Pd3PtIn4 (R-3m) / r²SCAN / Im ε_inter at ħω = 0.5 eV 27 / Im ε_inter at ħω = 0.75 eV 7.5 / Im ε_inter at ħω = 1 eV 3.7 / Im ε_inter at ħω = 1.25 eV 3.1 / Im ε_inter at ħω = 1.5 eV 2.9 / Im ε_inter at ħω = 2 eV 6.0
Pd8YP2 (No. 12) / r²SCAN / Im ε_inter at ħω = 0.5 eV 68 / Im ε_inter at ħω = 0.75 eV 53 / Im ε_inter at ħω = 1 eV 42 / Im ε_inter at ħω = 1.25 eV 33 / Im ε_inter at ħω = 1.5 eV 28 / Im ε_inter at ħω = 2 eV 18
Sc6RuAl (I4/mmm) / r²SCAN / mean Bader basin volume V_Bader of Sc 18.4 Å3 / mean Bader basin volume V_Bader of Ru 32.9 Å3 / mean Bader basin volume V_Bader of Al 27.6 Å3
IrRuYbSi2 (No. 119) / r²SCAN / magnetisation μ_0M 0.042 T / DOS spin polarization at E_F -57 %